Simulation summary

Fe3 La1 Si6 Y2 [C2/m]
functional: DFT-HSE06
volume per atom: 16.6 A^3/atom

Al1 Na1 Se2 [C2/c], biaxially strained by -1.6% in the (001) plane
functional: DFT-HSE06
volume per atom: 25.0 A^3/atom

Al2 B2 N5 Sc1 [Imm2]
functional: DFT (LDA)
volume per atom: 8.8 A^3/atom

InGa2AlSb2As2 [Cm]
functional: DFT-PBEsol
volume per atom: 26.9 A^3/atom

As2 Li3 Sc1 [P-3m1]
functional: DFT-r2SCAN
volume per atom: 15.9 A^3/atom

Ir1 Mg1 Zn2 [Fm-3m]
functional: r2SCAN+SOC
volume per atom: 14.4 A^3/atom

MoAsP [C2/m]
functional: WC
volume per atom: 15.9 A^3/atom

Pb5C4Ge [Cm]
functional: DFT-HSE06
volume per atom: 20.5 A^3/atom